DFT results

r2SCAN+rVV10 run on β-ZrF4(-111), top Zr atom (originally bonded to 6 F) carrying 1 H (the surface has 1 F fewer), 1.80 nm² cell finished: Bader charge of the Zr atom = 2.81 e, outward shift of the Zr atom = -0.03 Å, shortest Zr–surface bond length = 1.99 Å, no. of Zr-surface bonds left = 4